First-principles data

At the EAM (force field) level, L12 NiPd3 (remark: without LO-TO splitting) shows a maximum zone-center phonon frequency (no LO-TO splitting) of 228 cm-1.
According to PBEsol, HfZrN2 (C2/m) ((010) in-plane biaxial strain of +2.4%) has a maximum first-shell bond length around zirconium of 2.348 angstrom and a strain perpendicular to the (010) plane of -1.541 %.